Computed values

HSE06 predicts that intermetallic Sc2PdAg [P4/mmm] has a lowest optical phonon at the zone centre (negative if imaginary) of 89.32 cm⁻¹.

MACE-MPA-0 (machine-learned potential) predicts that the lithium scandium tantalum oxide LiSc2TaO6 [R3] (+0.75% biaxial strain in the (0001) plane) has a lowest optical phonon at the zone centre (negative if imaginary) of 129.5 cm⁻¹.

MACE-MPA-0 (machine-learned potential) gives RbScGeCl6 [P312] a lowest optical phonon at the zone centre (negative if imaginary) of -25.90 cm⁻¹.

r²SCAN gives the silver zinc gallium selenide AgZn2GaSe4 [I-42m] a lowest optical phonon at the zone centre (negative if imaginary) of 45.94 cm⁻¹.

SevenNet-l3i5+D3(BJ) (machine-learned potential) predicts that the zinc indium telluride ZnIn2Te4 [R3m] has a lowest optical phonon at the zone centre (negative if imaginary) of 13.05 cm⁻¹.

LDA gives the cadmium aluminum bismuth sulfide CdAlBiS [R3m] a lowest optical phonon at the zone centre (negative if imaginary) of 38.77 cm⁻¹.

rVV10 predicts that CH2P4 [P1] has a lowest optical phonon at the zone centre (negative if imaginary) of 50.48 cm⁻¹.

PET-MAD-S 1.6+D3(BJ) (machine-learned potential) gives B6AsP3Sb2 [P1] a lowest optical phonon at the zone centre (negative if imaginary) of 124.9 cm⁻¹.

r²SCAN+D3(BJ) predicts that Mg2Ga2S2Se3 [P-3m1] has a lowest optical phonon at the zone centre (negative if imaginary) of 34.59 cm⁻¹.

PET-OMAD-S (machine-learned potential) predicts that In2S2Te [I4_1md] has a lowest optical phonon at the zone centre (negative if imaginary) of 24.28 cm⁻¹.

PET-OMat-S (machine-learned potential) gives the lanthanum lutetium cobalt silicide LaLuCo2Si2 [Imma] (remark: doubtful: it relaxed to a cell whose proportions differ from the given one's by over 8%) a lowest optical phonon at the zone centre (negative if imaginary) of 81.32 cm⁻¹.

r²SCAN predicts that Al2PAs [R-3m] (+2.4% biaxial strain in the (0001) plane) has a lowest optical phonon at the zone centre (negative if imaginary) of 72.58 cm⁻¹.